DFT results

Q: What does RPBE on rescaled rev-vdW-DF2 geometries give for subsurface O interstitial at the Si-terminated PtSi(011) surface (axes b < a < c, the most weakly bound atom of an adsorbed layer of 10.1 O atoms/nm² (8 per cell), with the others left on the surface, most stable site up to 2.37 Å deep) (remark: the same calculation in rev-vdW-DF2 missed its lab check on pure metals; a host atom moved far off its site; metastable, as a structure with a displaced host atom lies over 1 eV lower; reference state: metastable, as a structure with a displaced host atom lies over 1 eV lower)?
A: The energy referenced to oxygen adsorbed on the surface is -0.37 eV.

Q: What does r²SCAN+rVV10 give for a C atom (bonded to 2 H, N and C) of gaseous butylamine (BuNH2) (single molecule in vacuum)?
A: The C–H bond length is 1.09 Å, the C–N bond length is 1.46 Å and the bond distance R(C–C) is 1.53 Å.

Q: What does rev-vdW-DF2 give for the reaction CH3C(O)O* → CH2C(O)O* + H* on Rh(211) (remark: not checked against measurements)?
A: The ΔE of reaction with adsorbates at infinite separation is 0.31 eV.

Q: What does optB88-vdW//rev-vdW-DF2 give for Al(CH₃)BrCl on the Al-terminated (110) surface of Al₃Ta (remark: the same calculation in rev-vdW-DF2 missed its lab check on binding energies)?
A: The free energy of adsorption with harmonic vibrational contributions at 200 °C and 10 Pa is -0.69 eV, the free energy of adsorption with harmonic vibrational contributions at 300 °C and 10 Pa is -0.42 eV and the free energy of adsorption with harmonic vibrational contributions at 400 °C and 10 Pa is -0.15 eV.

Task: estimate the r²SCAN+rVV10 result for a free-standing (110) slab of tetragonal (P42/nmc) Hf₀.₅Zr₀.₅O₂ with 6 cation layers (indexed using lattice parameters 3.6, 3.6 and 5.2 Å, alternating planes of hafnium and zirconium, uptake of 1 HF per 26 Å² cell on each face) (remark: not checked against measurements; it may have no barrier to the lower form; only metastable).
Answer: ECoN in cation layer 1 from the surface (mean of both sides) 6.1, ECoN in cation layer 2 from the surface (mean of both sides) 7.0 and ECoN in cation layer 3 from the surface (mean of both sides) 6.7

Q: What does r²SCAN ΔSCF on r²SCAN+rVV10 geometries give for a Sb atom (bonded to 3 Cu of the surface) of reacted SbCl3 (split into Sb (on Cu) and 3 × Cl (on Cu)) on clean (111) surface of copper (1.14 nm⁻² coverage) (remark: its lab check passed, but had no case like this; its calibration, in a metal, may not carry over; other products may be lower)?
A: The E_B(Sb 3d5/2) (E_F = 0, calibrated to one experimental line) is 526.94 eV.

Q: What does PBEsol ΔSCF on HSE06 geometries give for a Si atom (bonded to 4 C at 1.86 to 1.92 Å; 2.9 Å into the 3C-SiC from the interface) in a stack of SiO2 on 3C-SiC(001) (remark: atoms' shifts narrowly missed their lab check; one small model of the interface; the frozen core made Si's shifts 12% too large in test molecules)?
A: The core-level Si 2p binding-energy shift (relative to the mean line inside the 3C-SiC) is 0.07 eV, the initial-state part of the Si 2p shift (relative to the mean line inside the 3C-SiC) is 0.00 eV and the final-state (screening) part of the Si 2p shift (relative to the mean line inside the 3C-SiC) is 0.07 eV.

Q: What does ωB97M(2)//PBE0-D3(BJ) give for the gas-phase reaction AlEt3(PH3) → AlEt3 + PH3 (remark: this method missed its lab check)?
A: The bond strength as the dissociation enthalpy at T = 298 K is 43.6 kJ mol⁻¹.